First-principles data

- CsWSbO₆ (Ima2, orthorhombic): r2SCAN shifted to the HSE06 gap onset of direct absorption at 1 per μm 4.62 eV, calculated onset above band gap 0.26 eV, onset of direct absorption at 10 per μm 4.81 eV, direct absorption at 589 nm 0.00 per μm, efficiency of an ideal solar cell 0.5 μm thick by direct absorption 0.0 %
- C17H18O4 (Cc): r2SCAN+rVV10 shifted to the HSE06 gap onset of direct absorption at 1 per μm 3.38 eV, calculated onset above band gap 0.00 eV, onset of direct absorption at 10 per μm 3.46 eV, direct absorption at 589 nm 0.00 per μm, efficiency of an ideal solar cell 0.5 μm thick by direct absorption 1.8 %
- BaSbO₂I (Cmcm, orthorhombic): r2SCAN+rVV10 shifted to the HSE06 gap onset of direct absorption at 1 per μm 4.22 eV, calculated onset above band gap 0.65 eV, onset of direct absorption at 10 per μm 4.76 eV, direct absorption at 589 nm 0.00 per μm, efficiency of an ideal solar cell 0.5 μm thick by direct absorption 0.1 %
- C₇H₁₅F₆N₂O₂P (P2₁, monoclinic): r2SCAN+rVV10 shifted to the HSE06 gap onset of direct absorption at 1 per μm 6.43 eV, calculated onset above band gap 0.01 eV, onset of direct absorption at 10 per μm 6.50 eV, direct absorption at 589 nm 0.00 per μm, efficiency of an ideal solar cell 0.5 μm thick by direct absorption 0.0 %
- Rb₂Li₁₄Pb₃O₁₄ (Immm, orthorhombic): r2SCAN shifted to the HSE06 gap onset of direct absorption at 1 per μm 3.69 eV, calculated onset above band gap 0.27 eV, onset of direct absorption at 10 per μm 4.14 eV, direct absorption at 589 nm 0.00 per μm, efficiency of an ideal solar cell 0.5 μm thick by direct absorption 0.5 %
- Eu₂SiO₄(CO₃) (P1̄, triclinic): r2SCAN shifted to the HSE06 gap onset of direct absorption at 1 per μm 2.93 eV, calculated onset above band gap 0.04 eV, onset of direct absorption at 10 per μm 2.99 eV, direct absorption at 589 nm 0.00 per μm, efficiency of an ideal solar cell 0.5 μm thick by direct absorption 5.3 %
- (NH₄)₂Mn(SO₄)F₃ (P2₁/c, monoclinic): r2SCAN+U+rVV10 shifted to the HSE06 gap onset of direct absorption at 1 per μm 4.85 eV, calculated onset above band gap 1.00 eV, onset of direct absorption at 10 per μm 5.00 eV, direct absorption at 589 nm 0.00 per μm, efficiency of an ideal solar cell 0.5 μm thick by direct absorption 0.0 %
- C26H36NiO4P2 (P-1): r2SCAN+rVV10 shifted to the HSE06 gap onset of direct absorption at 1 per μm 3.74 eV, calculated onset above band gap 0.46 eV, onset of direct absorption at 10 per μm 3.80 eV, direct absorption at 589 nm 0.00 per μm, efficiency of an ideal solar cell 0.5 μm thick by direct absorption 0.7 %